First-principles data

At the HSE06 level, Cs2K2Mg4SbP3 (I4mm) (on the lattice of Cs2K2Mg4SbAs3) shows a nearest-neighbor distance averaged over all atoms of 2.977 Å and a ⟨d⟩ from the P site to its 4 NNs of 2.675 Å.

At the r²SCAN level, CdBeGeS2O2 (C2) shows a density of 4.318 g cm⁻³, a nearest-neighbor distance averaged over all atoms of 1.877 Å, an a of 7.199 Å, a unit-cell parameter b of 8.421 Å, a cell parameter along the c axis of 4.755 Å and a conventional unit cell angle β of 129.3 deg.